DFT results

compound  case  functional  remark  result
gaseous SnMe3(NH2)  name: amidotrimethyltin  PBE0-D3(BJ)//ωB97X-D3(BJ)  not checked against measurements  vertical ionization energy 8.59 eV; adiabatic ionization energy 8.01 eV
gaseous IrOF2  name: difluorooxoiridium  B2GP-PLYP-D3(BJ)//ωB97X-D3(BJ)  not checked against measurements  vertical ionization energy 10.35 eV; adiabatic ionization energy 10.28 eV; vertical electron affinity 2.00 eV; adiabatic electron affinity 2.82 eV; anion vertical detachment energy 3.41 eV
gaseous Hf(OMe)  name: methoxohafnium  B2GP-PLYP-D3(BJ)//ωB97X-D3(BJ)  not checked against measurements  vertical ionization energy 6.24 eV; adiabatic ionization energy 6.03 eV
gaseous SbH2(SiH3)  name: dihydrido(silyl)antimony  ωB97M-V//ωB97X-D3(BJ)  not checked against measurements  vertical ionization energy 9.24 eV; adiabatic ionization energy 8.54 eV
gaseous TiS  name: titanium monosulfide  PBE0-D3(BJ)//ωB97X-D3(BJ)  not checked against measurements  vertical ionization energy 7.17 eV; adiabatic ionization energy 7.16 eV; vertical electron affinity 1.23 eV; adiabatic electron affinity 1.28 eV; anion vertical detachment energy 1.31 eV
gaseous Bi(NMe2)  name: (dimethylamido)bismuth  PBE0-D3(BJ)//ωB97X-D3(BJ)  not checked against measurements; a ground state's spin is unsure  vertical ionization energy 6.91 eV; adiabatic ionization energy 6.85 eV; vertical electron affinity 0.89 eV; adiabatic electron affinity 1.04 eV
gaseous PCl2(SMe)  name: dichloro(methanethiolato)phosphine  ωB97M-V//ωB97X-D3(BJ)  not checked against measurements  vertical ionization energy 9.68 eV; adiabatic ionization energy 8.98 eV; adiabatic electron affinity 1.10 eV; anion vertical detachment energy 3.03 eV
gaseous SnCl4(PH3)  name: tetrachloro(phosphine)tin  r2SCAN-D4//ωB97X-D3(BJ)  not checked against measurements  vertical ionization energy 9.99 eV; vertical electron affinity 1.29 eV; adiabatic electron affinity 2.52 eV; anion vertical detachment energy 3.41 eV
gaseous Ni(CO)3(py)  name: tricarbonyl(pyridine)nickel  B2GP-PLYP-D3(BJ)//ωB97X-D3(BJ)  not checked against measurements; the double hybrid and the other functionals disagree  vertical ionization energy 9.19 eV; adiabatic ionization energy 8.82 eV
gaseous MgI(OH)  name: hydroxoiodomagnesium  ωB97M-V//ωB97X-D3(BJ)  not checked against measurements  vertical ionization energy 9.71 eV; adiabatic ionization energy 9.44 eV; vertical electron affinity 0.18 eV; adiabatic electron affinity 0.73 eV; anion vertical detachment energy 1.54 eV
gaseous CrO(OH)  name: hydroxooxochromium  PBE0-D3(BJ)//ωB97X-D3(BJ)  not checked against measurements; the double hybrid and the other functionals disagree  vertical ionization energy 8.93 eV; anion vertical detachment energy 1.60 eV
gaseous PtS  name: platinum monosulfide  ωB97M-V//ωB97X-D3(BJ)  not checked against measurements  vertical ionization energy 9.04 eV; adiabatic ionization energy 9.04 eV
gaseous BHMeCl  name: chloro(methyl)borane  CCSD(T)//ωB97X-D3(BJ)  -  vertical ionization energy 11.19 eV; adiabatic ionization energy 10.80 eV
gaseous AsH2(OMe)  name: methoxyarsine  r2SCAN-D4//ωB97X-D3(BJ)  not checked against measurements  vertical ionization energy 9.99 eV; adiabatic ionization energy 9.01 eV
gaseous NiCpH  name: (cyclopentadienyl)hydridonickel  CCSD(T)//ωB97X-D3(BJ)  not checked against measurements  vertical ionization energy 8.47 eV; adiabatic ionization energy (the cation is rearranged) 7.03 eV; vertical electron affinity 1.22 eV; adiabatic electron affinity 1.32 eV; anion vertical detachment energy 1.71 eV
gaseous Re(O)H  name: hydridooxorhenium  ωB97M-V//ωB97X-D3(BJ)  not checked against measurements; a ground state's spin is unsure  vertical ionization energy 8.89 eV; adiabatic ionization energy 8.59 eV; vertical electron affinity 1.21 eV; adiabatic electron affinity 1.35 eV